Calculated properties

Within DFT-r2SCAN, a Ga atom (bonded to 4 O; 3.08 Å from the defect) at interstitial H (charge -1; as H on metal; nearest metals Ga at 1.7 Å, Zn at 1.8 Å, Zn at 2.6 Å, In at 3.0 Å and Ga at 3.1 Å) in a-InGaZnO4 (cooling rate 270 K/ps) (remark: not checked against measurements; a learned potential made the glass; usually not the lowest form at this charge; without the cell's charged background, about 0.2 eV higher per unit of positive charge; with the core hole its sign may differ) is found to have an initial-state Ga 1s binding-energy shift (relative to its element's mean in the defect-free film) of -0.10 eV and an initial-state Ga 1s binding-energy shift (relative to the same atom without the defect) of 0.04 eV.